DFT results

DFT-r2SCAN predicts that substitutional N at the O site in low-density amorphous InGaZnO4 (ρ = 5.53 g/cm³) (on a host O site, original nearest neighbours Zn (1.84 Å), Zn (1.87 Å) and In (2.11 Å)) (remark: a learned potential made the glass; not checked against measurements, and a related check on crystals missed; the RPA puts such levels lower in energy; one site in one model; may include the glass's own relaxation) has a transition level (+/-) below Ec of 0.49 eV.